1. silanol-terminated SiO$_2$ (α-cristobalite, (101) face) with 4.9 single ≡Si–OH sites per nm², C atom (in a molecule with no bond to the surface; bonded to H, 2 C and Hf; one of 10 alike) of intact adsorbed HfCp2Me2, coverage 0.61 per nm²: HSE06 ΔSCF on r2SCAN+rVV10 geometries (remark: its lab check passed, but had no case like this) C 1s binding energy (referenced to the vacuum level of the adsorbate-free surface, calibrated to one measured line) 289.83 eV